Calculated properties

Within the study of a defect (r2SCAN, along one configuration coordinate), the P_S defect in ZrHfO2S2 in P2_1 is found to have a full width at half height of the defect luminescence band at 300 K of 0.40 eV and a total Huang-Rhys (HR) factor of the defect centre of 10.1.

Within the study of a defect (r2SCAN, along one configuration coordinate), the K_Sr defect in La2SrSe4 in I-42d is found to have a full width at half height of the defect luminescence band at 300 K of 0.46 eV and a total Huang-Rhys (HR) factor of the defect centre of 38.2.

Within the study of a defect (r2SCAN+rVV10, along one configuration coordinate), the P_S defect in As4S29 in P1 is found to have a full width at half height of the defect luminescence band at 300 K of 0.29 eV and a total Huang-Rhys (HR) factor of the defect centre of 7.0.

The N_O defect in δ-SrSiO3 was studied in the study of a defect (r2SCAN, along one configuration coordinate), where its full width at half height of the defect luminescence band at 300 K equals 0.81 eV and its total Huang-Rhys (HR) factor of the defect centre equals 16.2.

The Sn_Bi defect in MgBi2S4 in C2/m was studied in the study of a defect (r2SCAN+rVV10, along one configuration coordinate), where its full width at half height of the defect luminescence band at 300 K equals 0.41 eV and its total Huang-Rhys (HR) factor of the defect centre equals 19.4.

Within the study of a defect (r2SCAN, along one configuration coordinate), the Pd_Cu defect in ZnCu2SiTeSe3 in Cm is found to have a full width at half height of the defect luminescence band at 300 K of 0.32 eV and a total Huang-Rhys (HR) factor of the defect centre of 44.8.

As on Se's site in Zn2Al2Se5 in P21 was studied in the study of a defect (r2SCAN, along one configuration coordinate), where its full width at half height of the defect luminescence band at 300 K equals 0.37 eV and its total Huang-Rhys (HR) factor of the defect centre equals 17.4.

The Li_Zn defect in ZnCdS2 in Pna2_1 was studied in the study of a defect (r2SCAN, along one configuration coordinate), where its full width at half height of the defect luminescence band at 300 K equals 0.34 eV and its total Huang-Rhys (HR) factor of the defect centre equals 12.6.